DFT results

In experiments on TiS2 (C6, P-3m1), the electron mass is 1.5 m_e (single crystal, 9e+20 carriers per cm³, 298 K, n-type, Ti-rich). DFT-PBE predicts that titanium disulfide (TiS₂) (Pca2₁, no. 29) has an electron band mass of 1.10 mₑ.
DFT-r2SCAN predicts that AlIn₃N₄ (Cm, no. 8) (biaxially strained by -2.25% in the (010) plane, cell otherwise fixed) has an electron band mass of 0.13 mₑ.
DFT-PBEsol gives WTeO₆ (P4cc, no. 103) (remark: doubtful: the gap is so narrow that the bands may be inverted) an electron band mass of 0.31 mₑ.
DFT-PBE predicts that Zn₂SnGeO₆ (R3, no. 146) has an electron band mass of 0.20 mₑ.
SCAN predicts that Sc₅In₂N₇ (C2/m, no. 12) has an electron band mass of 0.42 mₑ.
DFT-PBEsol gives SrHfTa2O8 (Cm) (+1.5% biaxial strain in the (001) plane) an electron band mass of 1.17 mₑ.
DFT-PBE gives a free-standing 2D crystal of bismuth triiodide (BiI₃) an electron band mass of 0.52 mₑ.
DFT-r2SCAN gives LiTaO3 (R-3c) (+3% biaxial strain in the (0001) plane) (remark: doubtful) an electron band mass of 0.63 mₑ.
TPSS gives NaGeI3 (Pm-3m) an electron band mass of 0.08 mₑ.
DFT-PBEsol predicts that Ga₃Al₂Sb₅ (C2, no. 5) has an electron band mass of 0.03 mₑ.
DFT-PBEsol predicts that CdMgZn₂Se₄ (P4̄2m, no. 111) (under biaxial strain of +2.4% in the (110) plane) has an electron band mass of 0.09 mₑ.
DFT-PBEsol gives Ga₄AlAs₅ (Imm2, no. 44) an electron band mass of 0.04 mₑ.